[ωB97X-D3(BJ)] gaseous TaCl5(AsH3)⁺, doublet, in loosely held pieces, cation of: (arsine)pentachlorotantalum (remark: DFT may falsely share the charge between the ion's pieces): zero-point energy = 0.847 eV
[ωB97X-D3(BJ)] gaseous RhCl2(OH)⁺, doublet, cation of: dichloro(hydroxo)rhodium: zero-point energy = 0.446 eV, lowest harmonic wavenumber = 92 cm-1, highest harmonic wavenumber = 3683 cm-1
[ωB97X-D3(BJ)] gaseous TiF4(NHMe2), name: (dimethylamine)tetrafluorotitanium: zero-point energy = 2.887 eV
[ωB97X-D3(BJ)] gaseous RhFCl2, name: dichlorofluororhodium: zero-point energy = 0.119 eV
[ωB97X-D3(BJ)] gaseous FeCp⁻, quintet, anion of: (cyclopentadienyl)iron: zero-point energy = 2.221 eV
[ωB97X-D3(BJ)] gaseous InF3(py)⁺, doublet, in loosely held pieces, cation of: trifluoro(pyridine)indium: zero-point energy = 2.549 eV
[ωB97X-D3(BJ)] gaseous SbClBr2⁻, doublet, anion of: dibromochloroantimony: zero-point energy = 0.054 eV
[ωB97X-D3(BJ)] gaseous MoF2⁻, sextet, anion of: molybdenum difluoride (remark: a ground state's spin is unsure): zero-point energy = 0.068 eV
[ωB97X-D3(BJ)] gaseous NbCl4(NHMe), name: tetrachloro(methylamido)niobium: zero-point energy = 1.635 eV
[ωB97X-D3(BJ)] gaseous Zr(CF3)Cl3, name: trichloro(trifluoromethyl)zirconium: zero-point energy = 0.452 eV, lowest harmonic wavenumber = 38 cm-1, highest harmonic wavenumber = 1201 cm-1
[ωB97X-D3(BJ)] gaseous [InBr3]2, name: indium tribromide dimer: zero-point energy = 0.151 eV, highest harmonic wavenumber = 311 cm-1
[ωB97X-D3(BJ)] gaseous In(OMe)3, name: trimethoxoindium: zero-point energy = 3.378 eV
[ωB97X-D3(BJ)] gaseous AlMe2(OPh), name: dimethyl(phenoxo)aluminium: zero-point energy = 4.558 eV
[ωB97X-D3(BJ)] gaseous TeH(OSiMe3)⁻, doublet, anion of: hydrido(trimethylsiloxo)tellurium: zero-point energy = 3.266 eV
[ωB97X-D3(BJ)] gaseous MgBr, name: magnesium monobromide: zero-point energy = 0.024 eV, harmonic wavenumber = 384 cm-1
[ωB97X-D3(BJ)] gaseous Zn(iPr)2, name: diisopropylzinc: zero-point energy = 5.071 eV
[ωB97X-D3(BJ)] gaseous AlMe3(CO)⁻, doublet, anion of: carbonyltrimethylaluminium: zero-point energy = 3.042 eV
[ωB97X-D3(BJ)] gaseous LaCl2(OMe)⁺, doublet, cation of: dichloro(methoxo)lanthanum: zero-point energy = 1.086 eV, lowest harmonic wavenumber = 32 cm-1, highest harmonic wavenumber = 3127 cm-1
[ωB97X-D3(BJ)] gaseous SeCl(NH2), name: amidochloroselenium: zero-point energy = 0.766 eV, lowest harmonic wavenumber = 214 cm-1, highest harmonic wavenumber = 3679 cm-1
[ωB97X-D3(BJ)] gaseous SbCl2(NMe2), name: dichloro(dimethylamido)antimony: zero-point energy = 2.316 eV
[ωB97X-D3(BJ)] gaseous MoF6, name: molybdenum hexafluoride: zero-point energy = 0.403 eV, lowest harmonic wavenumber = 122 cm-1, highest harmonic wavenumber = 774 cm-1
[ωB97X-D3(BJ)] gaseous TiF2(OH)⁺, singlet, cation of: difluoro(hydroxo)titanium: zero-point energy = 0.476 eV, lowest harmonic wavenumber = 124 cm-1, highest harmonic wavenumber = 3799 cm-1
[ωB97X-D3(BJ)] gaseous In(NCO), name: (isocyanato)indium: zero-point energy = 0.339 eV
[ωB97X-D3(BJ)] gaseous VCl3(SH), name: trichloro(sulfanyl)vanadium: zero-point energy = 0.376 eV, lowest harmonic wavenumber = 105 cm-1, highest harmonic wavenumber = 2716 cm-1
[ωB97X-D3(BJ)] gaseous Ni(CO)3(SMe2), name: tricarbonyl(dimethyl sulfide)nickel: zero-point energy = 2.779 eV
[ωB97X-D3(BJ)] gaseous SiMe2F(NHSiMe3)⁺, doublet, cation of: fluorodimethyl(trimethylsilylamino)silane: zero-point energy = 5.570 eV
[ωB97X-D3(BJ)] gaseous SnBr4⁻, doublet, anion of: tin tetrabromide: zero-point energy = 0.066 eV, lowest harmonic wavenumber = 24 cm-1, highest harmonic wavenumber = 234 cm-1
[ωB97X-D3(BJ)] gaseous HO2⁻, singlet, anion of: hydroperoxyl radical: zero-point energy = 0.364 eV
[ωB97X-D3(BJ)] gaseous BeCl2⁻, doublet, anion of: beryllium dichloride: zero-point energy = 0.087 eV
[ωB97X-D3(BJ)] gaseous RhOCl2, name: dichlorooxorhodium: zero-point energy = 0.145 eV
[ωB97X-D3(BJ)] gaseous MoCl5(NCO)⁺, doublet, rearranged, cation of: pentachloro(isocyanato)molybdenum: zero-point energy = 0.555 eV
[ωB97X-D3(BJ)] gaseous CoF2(NH2), name: amidodifluorocobalt: zero-point energy = 0.782 eV, lowest harmonic wavenumber = 124 cm-1, highest harmonic wavenumber = 3657 cm-1